Compound, System, Functional, Remark, "Log10 of the net rate per site in s⁻¹, ignoring competing reactions (150 °C)", "Log10 of the net rate per site in s⁻¹, ignoring competing reactions (250 °C)", "Log10 of the net rate per site in s⁻¹, ignoring competing reactions (350 °C)"
pristine W(110), "reaction Hf(NEtMe)4 → Hf(NEtMe)3* + NEtMe* (Hf(NEtMe)4 = tetrakis(ethylmethylamido)hafnium) at a full inhibitor layer of ethanol (bound by EtOH → C2H5O* + ½ H2; 6.7 per nm²), less one molecule per cell,, 1.48 nm² cell, gas at 10 Pa", transition-state theory on optB88-vdW//r²SCAN+rVV10, "not checked against measurements; a higher saddle may lie on the way; a product has no bond to the surface, and might desorb; from a constrained structure, not a true saddle; the product can fall back, so it assumes a further step that takes 1 s; the reference layer relaxed to a lower form; with estimated vibrations", -39.6, -33.5, -30.8